First-principles data

When Mg3Ge in P63/m is calculated with PBEsol (remark: doubtful: the k-mesh, or the interpolation on it, may be too coarse), the N(E) within ~0.2 eV of EF is 0.384 states/eV per atom.

When Rb2MgZnF6 in P4/mmm (+0.75% biaxial strain in the (001) plane) is calculated with PBEsol (remark: doubtful), the directionally averaged hole effective mass (harmonic mean) is 1.184 m₀.

We ran PBE+D2 on CuNbO3 in R-3 and found that its calculated E_gap is 1.24 eV. Experimentally, CuNbO3 (monoclinic, C2/m) has a band gap of 2.0 eV.

We ran PBEsol on TiW in Pm-3m (uniaxially strained by +1.2% along [111]) and found that its mean atomic volume is 15.6 Å3/atom.